DFT results

formula, space group, case, functional, κL along c at 300 K (r2SCAN-BTE) [W m⁻¹ K⁻¹], observed
tetragonal Zn2GeTe4, I-4, temperature: 300, r2SCAN+rVV10, 3.76, -
monoclinic LiB3O5, P2_1, temperature: 300, r2SCAN meta-GGA, 3.42, "LiB3O5 (Pna21): thermal conductivity 3.6 W/(m K) (single crystal, direction-dependent)"
trigonal AlSnAsO6, P312, temperature: 300, r2SCAN meta-GGA, 31.54, -
WO2, P63/mmc, temperature: 300, r2SCAN+rVV10, 3.03, -